When a (110)-cut slab of TiRu (about 9 Å thick, with tantalum in place of the outermost titanium) is calculated with DFT (PBEsol), the density of states within about 0.2 eV of the Fermi level is 0.575 states/eV per atom. We ran DFT (PBEsol) on the (110) surface of RuFeIrSi (space group F-43m) (4.2 Å film) and found that its density of states within about 0.2 eV of the Fermi level is 0.953 states/eV per atom, its spin polarisation near the Fermi level is 14.23 % and its largest spin moment on one atom is 3.034 μB. When CrPtNi₃(1 0 0) (space group C2/m) (12.7 Å thick film) is calculated with r2SCAN+rVV10, the density of states within about 0.2 eV of the Fermi level is 1.386 states/eV per atom. When a 2D slab of FeNiTe (space group P3̄m1) (2-layer-thick film) is calculated with rVV10, the density of states within about 0.2 eV of the Fermi level is 0.721 states/eV per atom, the spin polarisation near the Fermi level is -8.59 % and the orbital moment of the most magnetic element is 0.049 μB. When the (110) surface of MgNbPt2 (space group P4/mmm) (8.1 Å film) is calculated with MS-PBEl, the density of states within about 0.2 eV of the Fermi level is 0.755 states/eV per atom. We ran DFT (PBEsol) on V₁₁Ru(0 0 1) (space group Immm) (6.2 Å thick film) and found that its density of states within about 0.2 eV of the Fermi level is 1.446 states/eV per atom. When La₄YSe₅(1 1 0) (space group I4/mmm) (11.9 Å thick film) is calculated with DFT (PBEsol), the density of states within about 0.2 eV of the Fermi level is 0.684 states/eV per atom. When the (001) surface of Pb8Te (space group I4/mmm) (7.5 Å film) is calculated with r2SCAN+SOC (remark: doubtful), the density of states within about 0.2 eV of the Fermi level is 0.599 states/eV per atom.